Computed values

With PBE, we obtain for the (100) surface of Pd2GeSi (Pmn21) (5.2 Å film) a near-Fermi-level density of states (DOS, window half-width ≈ 0.2 eV) of 0.383 states/eV per atom.

Calculations on germanium substituting for aluminum (Ge_Al) in AlCsO2 (I41/amd) (-1% (001) epitaxial strain, dopant fraction 1/8) with PBEsol yield an a-axis length of 5.685 Å, a cell length c of 8.412 Å, a mean dopant–neighbour distance over the 4 closest atoms of 1.872 Å and a relative change in volume per atom of 2.198 %.

With MACE-MPA-0 (machine-learned potential), we obtain for a neutral Cu vacancy in CuGaS2 (R-3m) (28-atom cell, from the pure elements) a formation enthalpy of -0.54 eV.

With SevenNet-l3i5 (machine-learned potential), we obtain for the (10-10) facet of wurtzite MgO (11.4 Å thick film) a surface energy per unit area of 1.24 J m⁻². When MgO (Fm-3m) is measured, the surface energy is 1.2 J/m² (single crystal, solid-vapour).

With PBE, we obtain for a 2D slab of PtSnS4 an E_vac − E_VBM of 6.10 eV.

Calculations on a neutral Sb vacancy in In3Sb (Pm-3m) (32-atom cell, Sb-rich) with LDA yield a formation enthalpy of 0.31 eV.

Calculations on a neutral molybdenum-on-sulfur antisite defect (Mo_S) (site 2 of 4) in ordered NbW0.5Mo0.5S4 (Pmm2) (24-site supercell) with r2SCAN+rVV10 yield a mean outward relaxation of the nearest neighbours around the defect of -0.024 Å and a maximum host-atom displacement of 0.168 Å.

With PBEsol, we obtain for a neutral Co-on-Si antisite (next to 4 Ni) in CoNi3Si8 (Pmmm) (24-atom cell) a near-Fermi-level density of states (DOS, window half-width ≈ 0.4 eV) of 0.370 states/eV per atom.

Calculations on NiPdPtFe (Pmmm) with PBE yield an a-axis length of 3.673 Å, a unit cell dimension b of 3.844 Å and a cell length c of 3.868 Å.

Calculations on fluorite-type CoSi2 (Fm-3m) with LDA yield a near-Fermi-level density of states (DOS, window half-width ≈ 0.2 eV) of 0.342 states/eV per atom and a ⟨vF⟩ of 7.450 10⁵ m/s.

Calculations on the (1 1 1) facet of L12 Pt3Mn (8.9 Å thick film) with PBE yield a vacuum work function of 5.12 eV.

Calculations on the (1 1 0) facet of HfSiO4 (I41/amd) (11.6 Å thick film) with PBE0@PBE yield an E_vac − E_VBM of 9.59 eV.

With PBEsol, we obtain for a neutral Na-on-Cu antisite in Na2Cu2TeO6 (C2/m) (33-atom cell) a mean outward relaxation of the nearest neighbours around the defect of 0.234 Å and a maximum host-atom displacement of 0.299 Å.

With r²SCAN, we obtain for the neutral lead vacancy (V_Pb) (next to 3 S and 3 Se) in Pb3S2Se (P-3m1) (24-atom cell, μi = μi(pure element)) a formation enthalpy of 2.59 eV.

Calculations on the (0 0 1) facet of α-cristobalite SiO2 (7.1 Å thick film) with MACE-MPA-0 (machine-learned potential) yield a surface energy per unit area of 1.91 J m⁻². In experiments on SiO2 (phase not stated), the mean surface energy is 0.307 J/m² (silica).

With PBE, we obtain for a neutral Bi-on-Sb antisite in a sheet of SnBiSbTe4 (28-atom cell) a calculated largest energy gap near the Fermi level of 0.742 eV and a calculated energy separation between the highest filled and lowest empty states of 0.742 eV.

Calculations on chlorine substituting for sulfur (Cl_S) (site 4 of 4) in Mo3TaS8 (P-6m2) (site fraction 1/24) with PBE (remark: doubtful) yield a near-Fermi-level density of states (DOS, window half-width ≈ 0.4 eV) of 0.325 states/eV per atom.

Calculations on ordered InP0.5Sb0.5 (P3m1) with PET-OMat-S+D3(BJ) (machine-learned potential) yield a V/N of 30.2 A^3/atom.

Calculations on the neutral lithium vacancy (V_Li) in Cu3Li (I4/mmm) (32-site supercell) with PBE (remark: doubtful) yield a near-Fermi-level density of states (DOS, window half-width ≈ 0.4 eV) of 0.324 states/eV per atom.

With rev-vdW-DF2, we obtain for MoSn2S6 (C2/m) a heat of formation of -0.51 eV per atom.

With SCAN, we obtain for tantalum substituting for tungsten (Ta_W) in alpha-WO3 (P4/ncc) (site fraction 1/8) a calculated energy separation between the highest filled and lowest empty states of 0.000 eV.

Calculations on Ta2HfC3 (P-3m1) with PET-MAD-S 1.6 (machine-learned potential) yield a G_Hill of 147.9 GPa, a VRH-averaged elastic modulus E of 369.5 GPa, an elastic stiffness coefficient c11 of 440.5 GPa, an elastic stiffness coefficient c12 of 133.3 GPa, an elastic stiffness coefficient c13 of 175.4 GPa and an elastic stiffness coefficient c33 of 362.8 GPa.

Calculations on RbKSeBr6 (I-4m2) with PBEsol+D3(BJ) (remark: doubtful: it includes the strain energy of another functional's geometry) yield an excess enthalpy over a mechanical mixture of Fm-3m K2SeBr6 and Fm-3m Rb2SeBr6 of 0.356 meV/atom.

With r2SCAN+D3(BJ), we obtain for the (1 0 1) facet of tetragonal ZrO2 (5.9 Å thick film) a calculated band gap of 4.13 eV. Measurements on bulk ZrO2 (tetragonal, P42/nmc) find a band gap of 5.8 eV.